Te8 Zr11 [P2/m, #10]; r2SCAN+rVV10; theoretical density 6.56 g/cm³; energy relative to competing phases 46 meV atom⁻¹; cohesive energy 5.41 eV/atom; density of states at the Fermi level 0.50 per eV per atom
Ir1 S2 Tl1 [R-3m, #166]; r2SCAN+rVV10; theoretical density 9.49 g/cm³; energy relative to competing phases 39 meV atom⁻¹; cohesive energy 4.47 eV/atom
Ir3 Si1 Zr5 [P63/mcm, #193]; r2SCAN; theoretical density 10.47 g/cm³; energy relative to competing phases 179 meV atom⁻¹; cohesive energy 6.80 eV/atom; density of states at the Fermi level 0.83 per eV per atom
BaRh [P63/mmc]; PBE; theoretical density 6.54 g/cm³; energy relative to competing phases -38 meV atom⁻¹; cohesive energy 3.97 eV/atom; density of states at the Fermi level 0.64 per eV per atom
Ba4 Pd1 Te5 [Immm, #71]; r2SCAN+rVV10; theoretical density 5.49 g/cm³; energy relative to competing phases 94 meV atom⁻¹; cohesive energy 4.26 eV/atom; density of states at the Fermi level 0.28 per eV per atom
antiperovskite Ca3SbN; r2SCAN; theoretical density 3.74 g/cm³; energy relative to competing phases -130 meV atom⁻¹; cohesive energy 4.02 eV/atom
NbCoGa5 [P4/mmm]; r2SCAN; theoretical density 7.83 g/cm³; energy relative to competing phases 76 meV atom⁻¹; cohesive energy 3.83 eV/atom; density of states at the Fermi level 0.42 per eV per atom
Co3 Cs1 O6 [P-31m, #162]; r2SCAN+U; theoretical density 4.65 g/cm³; energy relative to competing phases -7 meV atom⁻¹
Gd3 Pb1 Pt2 Y2 [I-42m, #121]; r2SCAN; theoretical density 9.68 g/cm³; energy relative to competing phases 13 meV atom⁻¹; cohesive energy 5.24 eV/atom; density of states at the Fermi level 0.82 per eV per atom
lead diiodide [R3m, #160]; r2SCAN+rVV10; theoretical density 6.08 g/cm³; energy relative to competing phases 43 meV atom⁻¹; cohesive energy 2.69 eV/atom; vs measured: PbI2 (2H, P-3m1): density 6.16 g/cm³; PbI2 (P-3m1): cohesive energy 1.97 eV per atom
Rh1 Sb1 V1 [Pnma, #62]; r2SCAN; theoretical density 8.82 g/cm³; cohesive energy 4.60 eV/atom
D022-TiGa3; r2SCAN+rVV10; theoretical density 6.98 g/cm³; energy relative to competing phases -42 meV atom⁻¹; cohesive energy 3.92 eV/atom; density of states at the Fermi level 0.32 per eV per atom
ScRuGe [P-62m]; r2SCAN; theoretical density 7.52 g/cm³; energy relative to competing phases -119 meV atom⁻¹; density of states at the Fermi level 0.28 per eV per atom
K2ZnH4 [Fddd]; r2SCAN+rVV10; theoretical density 2.04 g/cm³; energy relative to competing phases 56 meV atom⁻¹; cohesive energy 2.12 eV/atom
Br2 La1 O2 Y1 [P4mm, #99]; r2SCAN; theoretical density 5.28 g/cm³; energy relative to competing phases 26 meV atom⁻¹; cohesive energy 5.97 eV/atom
cesium metaniobate [I4/mmm, #139]; r2SCAN+rVV10; theoretical density 4.65 g/cm³; energy relative to competing phases 72 meV atom⁻¹; cohesive energy 5.92 eV/atom
Y2GeI2 [R-3m]; rev-vdW-DF2; theoretical density 5.21 g/cm³; energy relative to competing phases -47 meV atom⁻¹
Ac1 Ca1 Ni4 [P63mc, #186]; r2SCAN; theoretical density 8.44 g/cm³; cohesive energy 4.12 eV/atom; density of states at the Fermi level 0.981 per eV per atom
La1 O6 Ta1 Zr1 [P312, #149]; r2SCAN+rVV10; theoretical density 6.55 g/cm³; energy relative to competing phases 72 meV atom⁻¹; cohesive energy 7.54 eV/atom
C4 Hf5 Hg3 [P-3m1, #164]; r2SCAN+rVV10; theoretical density 13.73 g/cm³; energy relative to competing phases -4 meV atom⁻¹; cohesive energy 6.35 eV/atom; density of states at the Fermi level 0.21 per eV per atom
Ca1 Li1 P4 Ru4 [Cmmm, #65]; r2SCAN; theoretical density 6.22 g/cm³; energy relative to competing phases 11 meV atom⁻¹; cohesive energy 5.12 eV/atom; density of states at the Fermi level 0.37 per eV per atom
β-tin(II) selenide [Cmcm, #63]; r2SCAN+rVV10; theoretical density 6.21 g/cm³; cohesive energy 3.54 eV/atom; vs measured: SnSe (Pnma): cohesive energy 619 kJ/mol (heats of formation); SnSe (orthorhombic, Pnma): density 6.18 g/cm³
Lu3Zr7Pt6 [Amm2]; r2SCAN; theoretical density 11.87 g/cm³; energy relative to competing phases 45 meV atom⁻¹; cohesive energy 6.40 eV/atom; density of states at the Fermi level 1.05 per eV per atom
Y5Ni2Pb [I4/mcm]; r2SCAN; theoretical density 6.40 g/cm³; cohesive energy 4.50 eV/atom
cubic perovskite BaNpO3; r2SCAN; theoretical density 8.05 g/cm³
In2 Lu5 Te8 [P2/m, #10]; r2SCAN+rVV10; theoretical density 7.52 g/cm³; cohesive energy 4.48 eV/atom; density of states at the Fermi level 0.152 per eV per atom
Li3CaH5 [Cmcm]; PBE; theoretical density 1.24 g/cm³; energy relative to competing phases 50 meV atom⁻¹; cohesive energy 2.42 eV/atom
D024 ZrPd3 [P63/mmc, #194]; r2SCAN; theoretical density 10.65 g/cm³; energy relative to competing phases -140 meV atom⁻¹; cohesive energy 5.34 eV/atom; density of states at the Fermi level 0.19 per eV per atom
Ga4 Th3 [P-4m2, #115]; PBE; theoretical density 9.47 g/cm³; energy relative to competing phases 9 meV atom⁻¹; cohesive energy 4.76 eV/atom; density of states at the Fermi level 0.69 per eV per atom
niobium oxydiiodide [C2, #5]; r2SCAN+rVV10; theoretical density 5.55 g/cm³; energy relative to competing phases -34 meV atom⁻¹; cohesive energy 4.60 eV/atom
lutetium oxide fluoride [R-3m, #166]; r2SCAN+D4; theoretical density 8.50 g/cm³; energy relative to competing phases 124 meV atom⁻¹
As4 P2 Pb1 Pt4 [Cc, #9]; r2SCAN; theoretical density 10.88 g/cm³; energy relative to competing phases 15 meV atom⁻¹; cohesive energy 4.56 eV/atom; density of states at the Fermi level 0.08 per eV per atom